Calculated properties

compound; space group; system; method; remark; E_vac − E_VBM [eV]
V₄Co₅Sb₅; I4̄, No. 82; (110) face, outermost layer Co, subsurface VSb, from the bulk band edges; HSE06; -; 4.97
Ca₂PdO₄; Pbam, No. 55; (120) face, outermost layer half a layer of Pd, subsurface O, from the bulk band edges; HSE06; -; 6.25
CuTaO₃; C2/m, No. 12; (111̄) face, outermost layer Cu, subsurface O, from the bulk band edges; r2SCAN; -; 5.80
Mg₆HfS₈; Fm3̄m, No. 225; (100) face, outermost layer Mg₂HfS₄, subsurface Mg₄S₄, from the bulk band edges; HSE06; -; 6.17
SbAsO₄; P2₁/m, No. 11; (011) face, outermost layer half a layer of O, subsurface AsO, half a layer of O and Sb, from the bulk band edges; HSE06; -; 9.33
Bi₆MgNb₃O₁₈; P1, No. 1; (100) face, outermost layer O, subsurface Bi, from the bulk band edges; r2SCAN; -; 5.81
ScAlCO; P63mc; (10-10) surface, ending in half a plane of Al2O2 over ScC, from the bulk band edges; HSE06; -; 4.41
Sr₂Sb₂O₂S₃; C2/m, No. 12; (201̄) face, outermost layer S, subsurface Sb, from the bulk band edges; HSE06; -; 4.71
Nd(NH₂SO₃)₃·2H₂O; P1̄, No. 2; (011̄) face, outermost layer O (out of HO), subsurface H, H (out of HO) and HSO, from the bulk band edges; HSE06; 4f levels left out; 8.97
Sr₂(O₂)F₂; C2/m, No. 12; (110) face, outermost layer SrF, subsurface O, from the bulk band edges; r2SCAN; -; 5.49
BiTeSe; C2/m, No. 12; (201̄) face, outermost layer Se, subsurface Te, from the bulk band edges; r²SCAN+rVV10; -; 5.09
Ba₂ZnO₂F₂; I4/mmm, No. 139; (105) face, outermost layer half a layer of O, subsurface BaF, from the bulk band edges; HSE06; -; 3.39
C₈H₄O₄Sn; C2, No. 5; (001) face, outermost layer H, subsurface H and C, from the bulk band edges; HSE06; -; 5.62
BaLaCuS3; Pnma; (101) surface, ending in Ba over S, S and S, from the bulk band edges; HSE06; -; 3.76
BaAg₂SiS₄; I222, No. 23; (010) face, outermost layer 2 S, subsurface BaAg₂Si, from the bulk band edges; r2SCAN; -; 4.99
Y₂Au₅F₂₁; P2/c, No. 13; (102̄) face, outermost layer F, subsurface F and F, from the bulk band edges; r2SCAN; -; 9.39
Ba3Ti2O7; I4/mmm; (001) surface, ending in BaO over TiO2, from the bulk band edges; r2SCAN; -; 3.30
antiperovskite Ca3PbO; Pm-3m; (100) surface, ending in half a plane of Ca2O over CaPb, from the bulk band edges; r2SCAN; The ionisation energy lies outside the usual range, so it may be wrong; 1.70
Sr3BiP; Pnma; (001) surface, ending in 2 Sr over Sr, from the bulk band edges; r²SCAN+rVV10; -; 3.07
BaRh₂Si₉; C2/c, No. 15; (001) face, outermost layer Si, subsurface 2 Si, from the bulk band edges; r2SCAN; -; 4.36
Ba₈HfTi₇O₂₄; I4mm, No. 107; (110) face, outermost layer half a layer of O, subsurface Ba₄HfTi₃O₄, from the bulk band edges; r2SCAN; -; 6.27
TiSn₃O₈; Immm, No. 71; (011) face, outermost layer 2 O, subsurface 2 Sn, from the bulk band edges; r2SCAN; -; 8.35
Ba₃P₂; Ia3̄, No. 206; (332) face, outermost layer 2 Ba (out of Ba₅P₂), subsurface Ba, half a layer of P, Ba, 2 P and Ba, from the bulk band edges; HSE06; -; 2.97
beta-PbTeO₃; -; (100) face, outermost layer O, subsurface O and Pb₂Te₂, from the bulk band edges; HSE06; -; 6.26